formula  case  theory  remark  fraction of sites with stable charge state -1 [%]  fraction of sites with stable charge state +1 [%]
one H atom captured in an O vacancy in a-GaSnZnO_x (Ga:Sn:Zn = 1:2:4)  no. of sampled sites that can trap electrons: 6, Fermi level position: CBM  HISS  a learned potential made the glass; not checked against measurements  67  33